Simulation summary

When a V(O)⁰ center in strontium hafnium zirconium oxide Sr2HfZrO6 in P21/c is calculated with DFT-r2SCAN, the change in net magnetic moment per vacancy is 0.00 Bohr magnetons.
Experiment gives K2SiO3 (orthorhombic) a density of 2.417 g/cm³. We ran DFT-HSE06 on K2SiO3 in Cmcm and found that its calculated direct band gap is 5.58 eV, its crystallographic density Dx is 2.55 g/cm3 and its E_hull (compound itself excluded from the hull) is 15 meV atom⁻¹.